DFT results

Formula & Symmetry & Functional & Total magnetic moment per atom [Bohr magnetons per atom] \\
\hline
C$_4$H$_{12}$CuN$_2$O$_4$ & P2$_1$/c & r2SCAN & 0.04 \\